Computed values

Hf₀.₅Zr₀.₅O₂ on SiO₂/Si(001), Hf atom (bonded to 5 O at 1.93 to 2.17 Å; 2.2 Å from the defect's centre; 0.8 Å into the amorphous SiO2 from the SiO2/Hf0.5Zr0.5O2 interface nearest the channel's lower face) at an O vacancy (charge 0; 0.8 Å into the amorphous SiO2 from the SiO2/Hf0.5Zr0.5O2 interface nearest the channel's lower face) in a stack by r²SCAN ΔSCF on HSE06 geometries (remark: atoms' shifts narrowly missed their lab check; one small model of the interface; atoms move off their sites; without the defect, a final state kept from drawing electrons into an empty level; a final state kept from drawing electrons into an empty level; the frozen core made Hf's shifts 21% too large in test molecules) -> Hf 4f core-level shift relative to the same atom in the defect-free structure -0.36 eV
HfO₂ on (0001)-oriented GaN, Hf atom (bonded to 5 O at 1.90 to 2.23 Å and 1 Ga at 2.96 Å; 1.9 Å from the defect's centre; 1.9 Å into the amorphous HfO2 from the interface at the Ga face (0001) of GaN) at an O vacancy (charge 0; 2.5 Å into the amorphous HfO2 from the interface at the Ga face (0001) of GaN) in a stack by r²SCAN ΔSCF on HSE06 geometries (remark: atoms' shifts narrowly missed their lab check; one small model of the interface; atoms move off their sites; the frozen core made Hf's shifts 21% too large in test molecules) -> Hf 4f core-level shift relative to the same atom in the defect-free structure -0.30 eV
beta-Ga2O3 (C2/m), Hf on Ga's site next to N on O's site, charge 0, on the O site with 4 Ga at 1.87 to 2.07 Å and the Ga site with 6 O at 1.94 to 2.07 Å, atom: Hf with 5 O at 2.01 to 2.19 Å and 1 N at 2.10 Å, part of the defect by r²SCAN ΔSCF (remark: such values missed their lab check, which had only other elements; the frozen core may make Hf's shifts 10 to 20% too large) -> Hf 4f XPS chemical shift vs. Hf on the Ga site (q = +1) -0.84 eV, initial-state Hf 4f binding-energy shift with respect to the Hf_Ga defect with charge +1 -0.76 eV, final-state component of the Hf 4f CLS (vs. Hf_Ga with q = +1) -0.08 eV
amorphous HfO2 on amorphous InGaZn4O7, Hf atom (bonded to 5 O at 2.02 to 2.31 Å and 1 Ga at 3.13 Å; 2.0 Å from the defect's centre; 0.3 Å into the amorphous HfO2 from the interface) at an O vacancy (charge 0; 0.6 Å into the amorphous InGaZn4O7 from the interface) in a stack by PBEsol ΔSCF on HSE06 geometries (remark: atoms' shifts narrowly missed their lab check; one small model of the interface; the frozen core made Hf's shifts 21% too large in test molecules) -> Hf 4f core-level shift with respect to the mean binding energy in the interior of a-HfO₂ without the defect 0.01 eV, Hf 4f core-level shift in the initial-state approximation, relative to the average for atoms inside the amorphous HfO₂ in the absence of the defect 0.29 eV, core-hole screening part of the hafnium 4f XPS peak shift from the mean position inside the defect-free amorphous HfO₂ layer -0.28 eV
amorphous Al₂O₃ with an amorphous HfO₂ overlayer, Hf atom (bonded to 5 O at 1.89 to 2.37 Å; 1.7 Å from the defect's centre; 0.5 Å into the amorphous HfO2 from the interface) at an O vacancy (charge 0; 0.5 Å into the amorphous HfO2 from the interface) in a stack by r²SCAN ΔSCF on HSE06 geometries (remark: atoms' shifts narrowly missed their lab check; one small model of the interface; the frozen core made Hf's shifts 21% too large in test molecules) -> Hf 4f core-level shift with respect to the mean binding energy in the interior of a-HfO₂ without the defect -0.39 eV
β-silicon nitride (#176), Hf–vacancy complex (Hf_Si–v_N), charge +3, on the N site with 3 Si at 1.73 Å, atom: Hf with 6 N at 1.98 to 2.94 Å, part of the defect by PBEsol ΔSCF on r²SCAN geometries (remark: such values missed their lab check, which had only other elements; the frozen core may make Hf's shifts 10 to 20% too large) -> Hf 4f XPS chemical shift vs. Hf on the Si site (q = 0) 2.76 eV
TiN(001)/a-HfO₂/TiN(001) stack, Hf atom (bonded to 6 O at 2.01 to 2.78 Å, 1 F at 2.14 Å and 1 N at 2.73 Å; bonded to the added F; 2.8 Å into the amorphous HfO2 from the electrode's outer plane) at F on O's site (2.0 Å into the amorphous HfO2 from the electrode's outer plane) in a stack by LAK ΔSCF on r²SCAN geometries (remark: atoms' shifts narrowly missed their lab check; one small model of the interface; the stack has a lower, rebuilt form; without the defect, a final state screened by an electron from the metal, up to 1 eV under the poorly screened one; a final state screened by an electron from the metal, up to 1 eV under the poorly screened one; the frozen core made Hf's shifts 21% too large in test molecules) -> Hf 4f core-level shift relative to the same atom in the defect-free structure 0.23 eV
cubic yttrium(III) oxide, Hf–N complex (Hf_Y–N_O), charge 0, on the Y site with 6 O at 2.25 to 2.33 Å, atom: Hf with 1 N at 2.03 Å and 5 O at 2.12 to 2.24 Å, part of the defect by HSE06 ΔSCF on r²SCAN geometries (remark: such values missed their lab check, which had only other elements; the frozen core may make Hf's shifts 10 to 20% too large) -> Hf 4f XPS chemical shift vs. Hf on the Y site (q = +1) -1.00 eV
m-HfO₂(010) clad between Pt(111) electrode layers, Hf atom (bonded to 5 O at 1.99 to 2.25 Å, 1 F at 2.11 Å and 1 Pt at 3.20 Å; bonded to the added F; 3.0 Å into the monoclinic HfO2(010) from the electrode's outer plane) at F on O's site (2.4 Å into the monoclinic HfO2(010) from the electrode's outer plane) in a stack by PBEsol ΔSCF on r²SCAN geometries (remark: atoms' shifts narrowly missed their lab check; one small model of the interface; the shift's zero is unsure by a few tenths of an eV; the frozen core made Hf's shifts 21% too large in test molecules) -> ΔEB(Hf 4f) with respect to the mean EB 3 to 5.5 Å from the metal in monoclinic HfO₂(010) without the defect 0.08 eV, initial-state component of the Hf 4f CLS vs. the mean line in pristine m-HfO₂(010) at 3–5.5 Å from the metal 0.39 eV, core-hole screening contribution to the Hf 4f BE shift, referenced to the average over sites 3–5.5 Å from the metal in defect-free m-HfO₂(010) -0.31 eV
m-hafnium dioxide, S–Y complex (S_O–Y_Hf), charge -1, on the O site with 3 Hf at 2.04 to 2.14 Å, atom: Hf with 6 O at 2.05 to 2.28 Å and 1 S at 2.38 Å, 2.4 Å from the defect by r²SCAN ΔSCF (remark: such values missed their lab check, which had only other elements; the frozen core may make Hf's shifts 10 to 20% too large) -> Hf 4f core-level binding energy shift from the defect-free crystal -0.48 eV, initial-state contribution to the Hf 4f core-level shift relative to the perfect crystal -0.30 eV, screening contribution to the Hf 4f binding-energy shift with respect to the pristine crystal -0.18 eV
a-HfO₂ on monolayer MoS₂, Hf atom (bonded to 6 O at 1.96 to 2.30 Å; 1.9 Å from the defect's centre; 2.2 Å into the amorphous HfO2 from the interface) at an O vacancy (charge +2; 1.1 Å into the amorphous HfO2 from the interface) in a stack by HSE06 ΔSCF on HSE06+D3(BJ) geometries (remark: atoms' shifts narrowly missed their lab check; one small model of the interface; the defect has rebonded away from its first site; the frozen core made Hf's shifts 21% too large in test molecules) -> Hf 4f core-level shift relative to the same atom in the defect-free structure 0.97 eV
HfO₂ on SiO₂/Si(110), Hf atom (bonded to 5 O at 2.00 to 2.07 Å; 2.7 Å from the defect's centre; 2.1 Å into the amorphous HfO2 from the SiO2/HfO2 interface nearest the channel's lower face) at interstitial H (charge +1; 2.4 Å into the amorphous HfO2 from the SiO2/HfO2 interface nearest the channel's lower face) in a stack by PBEsol ΔSCF on HSE06 geometries (remark: atoms' shifts narrowly missed their lab check; one small model of the interface; without the defect, a final state kept from drawing electrons into an empty level; a final state kept from drawing electrons into an empty level; the frozen core made Hf's shifts 21% too large in test molecules) -> Hf 4f core-level shift relative to the same atom in the defect-free structure 0.58 eV, contribution of initial-state effects to the hafnium 4f XPS shift compared with the same atom without the defect 0.57 eV, final-state contribution to the Hf 4f core-level shift relative to the same atom without the defect 0.01 eV
a-HfO₂ on monolayer WSe₂, Hf atom (bonded to 6 O at 1.99 to 2.21 Å and 1 Cl at 2.64 Å; bonded to the added Cl; 2.3 Å into the amorphous HfO2 from the interface) at an O dangling bond (backed by two Hf) with Cl in place of the O (charge 0; 0.9 Å into the amorphous HfO2 from the interface) in a stack by HSE06 ΔSCF on HSE06+D3(BJ) geometries (remark: atoms' shifts narrowly missed their lab check; one small model of the interface; the frozen core made Hf's shifts 21% too large in test molecules) -> Hf 4f core-level shift relative to the same atom in the defect-free structure -0.16 eV
HfO₂/Si(001), Hf atom (bonded to 5 O at 1.99 to 2.08 Å and 1 Cl at 2.73 Å; bonded to the added Cl; 2.5 Å into the amorphous HfO2 from the interface) at a Si dangling bond (backed by three Si) with added Cl (charge 0; at the interface) in a stack by r²SCAN ΔSCF on HSE06 geometries (remark: atoms' shifts narrowly missed their lab check; one small model of the interface; the frozen core made Hf's shifts 21% too large in test molecules) -> Hf 4f core-level shift with respect to the mean binding energy in the interior of a-HfO₂ without the defect -0.05 eV
monoclinic HfO₂(001) film with Ti₃AlC(001) top and bottom electrodes, Hf atom (bonded to 5 O at 2.07 to 2.72 Å and 1 C at 2.20 Å; bonded to the added C; 2.7 Å into the monoclinic HfO2(001) from the electrode's outer plane) at C on O's site (1.5 Å outside the electrode's outer plane) in a stack by PBEsol ΔSCF on r²SCAN geometries (remark: atoms' shifts narrowly missed their lab check; one small model of the interface; atoms move off their sites; the stack's own moments are left out; without the defect, a final state screened by an electron from the metal, up to 1 eV under the poorly screened one; a final state screened by an electron from the metal, up to 1 eV under the poorly screened one; the frozen core made Hf's shifts 21% too large in test molecules) -> Hf 4f core-level shift relative to the same atom in the defect-free structure -0.63 eV, contribution of initial-state effects to the hafnium 4f XPS shift compared with the same atom without the defect -0.46 eV, final-state contribution to the Hf 4f core-level shift relative to the same atom without the defect -0.17 eV
HZO (HfZrO₄) (#7), Al–F complex (Al_Hf–F_O), polar orthorhombic phase, Hf and Zr in alternate (001) planes, charge -2, on the O site with 2 Hf at 2.04 to 2.13 Å and 1 Zr at 2.17 Å, atom: Hf with 6 O at 2.01 to 2.25 Å and 1 F at 2.37 Å, 2.4 Å from the defect by PBEsol ΔSCF on r²SCAN geometries (remark: such values missed their lab check, which had only other elements; the frozen core may make Hf's shifts 10 to 20% too large; less sure, as charge may have moved towards the hole) -> Hf 4f core-level binding energy shift from the defect-free crystal -0.37 eV
a-HfO₂ on monolayer WS₂, Hf atom (bonded to 6 O at 2.02 to 2.46 Å; 2.1 Å from the defect's centre; 2.0 Å into the amorphous HfO2 from the interface) at an O dangling bond (backed by one Hf) (charge -1; 2.0 Å into the amorphous HfO2 from the interface) in a stack by r²SCAN ΔSCF on HSE06+D3(BJ) geometries (remark: atoms' shifts narrowly missed their lab check; one small model of the interface; the frozen core made Hf's shifts 21% too large in test molecules) -> Hf 4f core-level shift relative to the same atom in the defect-free structure -0.19 eV
A-type lanthanum(III) oxide, Al–Hf complex (Al_La–Hf_La), charge -1, atom: Hf with 5 O at 2.04 to 2.34 Å and 1 Al at 3.14 Å, part of the defect by r²SCAN ΔSCF (remark: such values missed their lab check, which had only other elements; the frozen core may make Hf's shifts 10 to 20% too large) -> Hf 4f XPS chemical shift vs. Hf on the La site (q = +1) -1.37 eV, initial-state Hf 4f binding-energy shift with respect to the Hf_La defect with charge +1 -0.66 eV, final-state component of the Hf 4f CLS (vs. Hf_La with q = +1) -0.71 eV
amorphous In₂O₃ with an amorphous HfO₂ overlayer, Hf atom (bonded to 5 O at 2.01 to 2.19 Å and 1 F at 2.11 Å; bonded to the added F; 5.7 Å into the amorphous HfO2 from the other interface) at an O vacancy with added F (charge +1; 5.5 Å into the amorphous HfO2 from the interface) in a stack by PBEsol ΔSCF on HSE06 geometries (remark: atoms' shifts narrowly missed their lab check; one small model of the interface; the frozen core made Hf's shifts 21% too large in test molecules) -> Hf 4f core-level shift with respect to the mean binding energy in the interior of a-HfO₂ without the defect 0.44 eV, Hf 4f core-level shift in the initial-state approximation, relative to the average for atoms inside the amorphous HfO₂ in the absence of the defect 0.42 eV, core-hole screening part of the hafnium 4f XPS peak shift from the mean position inside the defect-free amorphous HfO₂ layer 0.02 eV
hafnon (hafnium orthosilicate), La–vacancy complex (La_Hf–v_O), charge -1, atom: Hf with 7 O at 2.07 to 2.26 Å, 2.3 Å from the defect by PBEsol ΔSCF on r²SCAN geometries (remark: such values missed their lab check, which had only other elements; the frozen core may make Hf's shifts 10 to 20% too large) -> Hf 4f core-level binding energy shift from the defect-free crystal -0.63 eV